## NiPdSi (space group #189)
DFT-r2SCAN results
remark: the crystal is unstable
energy to give off solid Ni: 0.71 eV per Ni atom